First-principles data

Si(111) with an on-top H monolayer (one per top Si) plus an additional 3.5 HF per nm², recoil ejection of SiF3 from the surface, individual trajectory after a 4.498 eV surface-normal kick toward the vacuum on SiF3 as a whole, linked to the slab by 1 Si–Si bond, its Si located 0.93 Å below the uppermost atom, 1.15 nm² cell at 0 K by r²SCAN molecular dynamics => rise of the SiF3 (at 16.3 fs) 0.50 Å, rise of the SiF3 (at 35.8 fs) 1.03 Å, rise of the SiF3 (at 58.3 fs) 1.51 Å, rise of the SiF3 (at 91.3 fs) 2.01 Å, rise of the SiF3 (at 151.3 fs) 2.51 Å